DFT-r2SCAN run on Σ49 (853)[-111] symmetric tilt grain boundary in fcc Al finished: shortest aluminum-aluminum distance = 2.58 Å
rev-vdW-DF2//r²SCAN+rVV10 run on β-Si3N4(0001) terminated with 6.0 NH2/nm² and 6.0 NH/nm², etch step (*N)2(*NH)Si(NH2) + HF(g) → (*N)2(*NH)SiF + NH3(g) (HF replacing NH2), 1.50 nm² supercell (remark: r2SCAN+rVV10 missed its lab check on barriers) finished: E(TS) − E(adsorbed state) = 1.05 eV, transition-state energy relative to the separated reactants = 0.32 eV, backward barrier from the adsorbed product state = 1.54 eV
optB88-vdW//rev-vdW-DF2 run on the reaction CH2CHCCH2* → CH2CCHCH* + H* on Ir(111) (remark: the same calculation in rev-vdW-DF2 missed its lab check) finished: ETS − EIS, with the adsorbed reactant as initial state = 0.74 eV
rev-vdW-DF2//r²SCAN+rVV10 run on Si(100)-p(2×2) + 6.8 H/nm², adsorbed on the bare buckled-dimer surface, removal of one surface atom as SiH(g), 1.18 nm² supercell (remark: not checked against measurements; an upper bound) finished: ΔE_rem (minimum over sites found, any ligands supplied by the surface) = 6.48 eV
r²SCAN+rVV10 run on amorphous SiO2 with 4.1 OH per nm², reaction O-H* + HfCl4 → O-HfCl3* + HCl at a full inhibitor layer of 1,2,4-triazole (bound by triazole + OH* → C2H2N3* + H2O; 3.4 per nm²), less one molecule per cell,, 1.45 nm² cell (remark: one patch of a glass that a learned potential made; the slab has a lower form) finished: Bader partial charge on the reacting O atom in the transition-state structure = -1.51 e, Bader partial charge on the reacting H atom in the transition-state structure = 0.61 e, Bader partial charge on the reacting Hf atom in the transition-state structure = 2.54 e, Bader partial charge on the reacting Cl atom in the transition-state structure = -0.73 e
RPBE//rev-vdW-DF2 run on bond scission of adsorbed CH3CH2CH3 that gives CH3CH2CH2* and H* on copper (111) finished: saddle-point energy with respect to the gaseous reactant = 2.03 eV
r²SCAN+rVV10//rev-vdW-DF2 run on the reaction CHCC* → CH* + C2* on Mo/Si-terminated tetragonal MoSi2(110) (remark: not checked against measurements) finished: energy change of the surface reaction, each species adsorbed on its own = -1.11 eV
r²SCAN+rVV10 run on (111)-oriented rhodium with a clean surface, etch step XeF2(g) → F (on 3 Rh) + XeF (on 1 Rh) (XeF2 breaking its Xe-F bond), 0.99 nm² supercell (remark: not checked against measurements; r2SCAN+rVV10's magnetism here may be an artefact) finished: product energy with respect to the separated reactants = -2.27 eV